First-principles data

Compound  Space group  Theory  Enthalpy of formation [eV per atom]
Zn3SO2  Pm  r2SCAN  -1.32
strontium palladium telluride (SrPdTe)  I4_1md  N12  -1.00
ZrTi2Si2  P4/mbm  r²SCAN+SOC  -0.78
V-Ag-Cu compound V3AgCu  I4mm  MS-B86bl  0.08